Relaxed structures from a DFT study of the aqueous cleavage of the Si-Ge bond of SiH(OH)2-GeH3 (a cluster model of SiGe) by water (helped by NH3); 3 further explicit waters

They can include metastable forms and fragments. Learned potentials proposed many of the starting structures.

The reactants' complex (1 Ge, 17 H, 1 N, 6 O and 1 Si atoms, singlet), relaxed in B3LYP-D4 in a continuum of water:
26
pbc="F F F"
O 0.03 -0.954 0.927
Si 0.22 0.41 1.761
O -1.018 1.498 1.535
Ge 2.275 1.486 1.121
O -1.133 2.477 -1.002
N -2.136 -1.055 -0.637
O -0.26 -3.326 2.089
O -0.514 0.319 -2.568
O 1.366 -1.181 -1.342
H -2.439 -2.012 -0.841
H 0.213 0.177 3.234
H -1.086 1.885 0.624
H 2.21 2.047 -0.322
H 2.65 2.684 2.031
H 3.491 0.526 1.151
H -0.462 3.167 -1.114
H -0.858 1.749 -1.613
H -0.418 0.373 -3.531
H -1.809 -0.597 -1.508
H -2.924 -0.529 -0.246
H -0.12 -2.427 1.673
H 0.611 -3.581 2.425
H 0.917 -1.113 -0.444
H 0.267 -0.198 -2.232
H -1.309 -1.055 0.05
H 2.236 -0.772 -1.223

The products' complex (1 Ge, 17 H, 1 N, 6 O and 1 Si atoms, singlet), relaxed in B3LYP-D4 in a continuum of water:
26
pbc="F F F"
O 0.895 -0.813 2.09
Si 0.005 -1.962 1.239
O 0.286 -1.775 -0.314
Ge -0.776 2.452 -0.479
O -1.58 -1.832 1.692
N 2.044 -0.099 -1.33
O 2.581 1.152 1.182
O -3.273 -0.39 0.096
O -1.583 -0.938 -1.961
H 0.761 -0.781 3.049
H 0.418 -3.283 1.779
H 1.999 0.457 1.574
H -0.262 1.95 -1.841
H -0.49 1.398 0.598
H -0.068 3.77 -0.122
H -2.187 -1.258 1.16
H 1.584 0.518 -2.006
H 1.331 -0.815 -0.935
H 2.826 -0.576 -1.788
H 2.395 0.466 -0.53
H 3.456 0.994 1.566
H -2.294 2.694 -0.57
H -2.724 -0.506 -0.724
H -3.257 0.564 0.271
H -0.854 -1.263 -1.343
H -1.233 -0.124 -2.352

An intermediate (1 Ge, 17 H, 1 N, 6 O and 1 Si atoms, singlet), relaxed in B3LYP-D4 in a continuum of water:
26
pbc="F F F"
O -0.166 1.739 -0.839
Si 1.248 0.8 -1.097
O 0.5 0.015 -2.527
Ge 1.486 -1.408 -0.15
O 2.043 1.449 0.404
N -1.471 -0.547 2.077
O 0.58 1.279 2.634
O -1.709 -1.506 -2.456
O -2.427 0.245 -0.414
H -0.09 2.312 -0.062
H 2.286 1.459 -1.951
H 0.411 0.611 -3.288
H 0.303 -2.375 -0.428
H 2.727 -2.136 -0.743
H 1.701 -1.46 1.386
H 2.4 2.344 0.291
H -0.692 0.122 2.308
H -2.201 -0.489 2.794
H -1.875 -0.305 1.133
H -1.101 -1.503 2.056
H 1.168 1.346 1.826
H 1.159 0.965 3.345
H -0.863 -0.975 -2.498
H -1.438 -2.369 -2.108
H -1.665 0.848 -0.601
H -2.314 -0.463 -1.091

An intermediate (1 Ge, 17 H, 1 N, 6 O and 1 Si atoms, singlet), relaxed in B3LYP-D4 in a continuum of water:
26
pbc="F F F"
O -1.002 1.592 -0.601
Si 0.243 1.894 -1.639
O 1.684 1.743 -0.874
Ge 0.273 -1.202 2.624
O -0.857 2.337 1.962
N -1.849 -1.097 -0.47
O 0.068 0.866 -2.903
O 0.44 -1.71 -2.045
O 2.157 -0.83 -0.115
H -0.927 1.9 0.346
H 0.182 3.262 -2.176
H 1.934 0.84 -0.547
H 0.333 -2.049 3.978
H -1.239 -1.637 2.288
H -0.182 0.15 3.37
H -0.157 2.988 2.128
H -0.59 1.549 2.481
H -2.788 -1.337 -0.801
H -1.729 -1.411 0.507
H 1.164 -1.553 -1.389
H -1.694 -0.065 -0.511
H 0.184 -0.101 -2.724
H 0.718 -2.457 -2.595
H -1.124 -1.544 -1.068
H 1.688 -0.994 0.756
H 3.069 -1.133 0.019
